Pt1 Rb2 Sb2 [Cmcm, no. 63] was studied in r2SCAN+rVV10, where its formation energy equals -0.56 eV per atom.